At the HSE06 level, Nb substituting for Hf complexed with Ca substituting for Hf in monoclinic HfO2 [#14] shows a binding energy for E_F at midgap (energy cost of separating the pair) of 0.67 eV and a binding energy for E_F at the CBM (energy cost of separating the pair) of -0.39 eV.